Compound; Symmetry; Theory; Result
MgPd8Sb2; Immm; r2SCAN meta-GGA; "minimum Pd–Sb interatomic distance 2.67 Å; minimum Mg–Pd interatomic distance 2.72 Å"
Ca2YMg; P4mm; r2SCAN meta-GGA; "minimum Y–Mg interatomic distance 3.29 Å; minimum Ca–Mg interatomic distance 3.42 Å; minimum Ca–Y interatomic distance 3.77 Å"
Cr3SnN; P-4m2; r2SCAN meta-GGA; "minimum Cr–N interatomic distance 2.02 Å; minimum Cr–Sn interatomic distance 2.78 Å"
Ba2Sr2Pt; C2/m; r2SCAN+rVV10; "minimum Sr–Pt interatomic distance 2.98 Å; minimum Ba–Pt interatomic distance 3.03 Å"
Ti2MnPt2CuGa2; P-4m2; r2SCAN meta-GGA; "minimum Ti–Cu interatomic distance 2.64 Å; minimum Ti–Pt interatomic distance 2.64 Å; minimum Pt–Ga interatomic distance 2.65 Å; minimum Mn–Ga interatomic distance 2.67 Å"
Sc3CrPd12; P4/mmm; r2SCAN meta-GGA; "minimum Cr–Pd interatomic distance 2.76 Å; Pd–Pd nearest-neighbor distance 2.76 Å; minimum Sc–Pd interatomic distance 2.80 Å"
Gd2W4O15; P-1; r2SCAN meta-GGA; "minimum W–O interatomic distance 1.72 Å; minimum Gd–O interatomic distance 2.27 Å"
CsPbFe2Br8; Cm; r2SCAN+U+rVV10; "minimum Fe–Br interatomic distance 2.34 Å; minimum Pb–Br interatomic distance 2.90 Å; minimum Cs–Br interatomic distance 3.59 Å"